crystal, case, functional, remark, result
perovskite BaZrO3 with 1 Ba vacancy and 1 O vacancy in 8 formula units, "lowest arrangement found, stress-free, space group Amm2", HSE06 on r²SCAN+rVV10 geometries, not checked against measurements, calculated band gap E_g 4.01 eV
gas-phase protolysis WH2Cp2 + CH3CH(CH3)OH → WH(CH3CH(CH3)O)Cp2 + H2, -, ωB97X-D3(BJ), -, "entropy change from separated reactants to the transition state on the singlet potential energy surface at 298 K and 1 bar -170.1 J/(mol K); ΔZPE‡ (singlet, relative to separated reactants) -13.0 kJ/mol"